Compound	Space group	Method	Result
Tb4FeGa12	Im-3m	r²SCAN	σ_abs/V for a small spherical nanoparticle in water at λ = 400–700 nm 11 μm²/μm³; σ_abs/V for a small spherical nanoparticle in water at λ = 700–1350 nm 3.8 μm²/μm³
C18H42N4O4	P-1, No. 2	r2SCAN+rVV10	bulk modulus B0 18 GPa
Np(BH4)3	Fm-3c, No. 226	r²SCAN	mean Bader atomic volume of neptunium 19.2 Å³; mean Bader atomic volume of boron 3.5 Å³; mean Bader atomic volume of hydrogen 9.7 Å³
Sc3PtSi3	Pnma, No. 62	r²SCAN	Sc 3d partial density of states at the Fermi level per eV per Sc atom 0.86; Pt 5d partial density of states at the Fermi level per eV per Pt atom 0.25; Si 3p partial density of states at the Fermi level per eV per Si atom 0.18
HfPdAuGa	F-43m, No. 216	r²SCAN	spectral position of the reflectivity minimum 390 nm; reflectivity at the dip 35 %
Cs2TlMoF6	Fm-3m	r2SCAN+U	shortest Mo–F distance 2.07 Å; shortest Tl–F distance 2.65 Å; shortest Cs–F distance 3.34 Å
Sc3NbRh4	P4/mmm	r²SCAN	unscreened plasma energy of the conduction electrons 4.58 eV; smallest eigenvalue of the unscreened plasma frequency tensor 4.06 eV; lowest bulk plasmon energy 11.01 eV; localised surface plasmon Q factor (−ε1/ε2) for 633 nm light 0.34; total solar absorptance of an opaque surface 40 %; visible transmittance T_vis at a film thickness of 10 nm 35 %
K2Cr2TiSe6	C2/m, No. 12	r2SCAN+rVV10 shifted to the HSE06 gap	principal refractive index at 589 nm (5° from a) 2.85; nb(589 nm) 2.90; refractive index (589 nm, nearly ⊥ ab plane) 2.79